Computed values

Within PBEsol, HfTa3Se7O in Pmm2, no. 25 (remark: doubtful: the cell and its end members may not have kept one structure) is found to have an energy of mixing from HfTa3O8 and HfTa3Se8 in the Pmmm structure of 66.39 meV/atom.
Within PBE, HfTa3Se3O5 in Pmm2, no. 25 (remark: doubtful: it includes the strain energy of another functional's geometry) is found to have an energy of mixing from HfTa3O8 and HfTa3Se8 in the Pmmm structure of 95.88 meV/atom.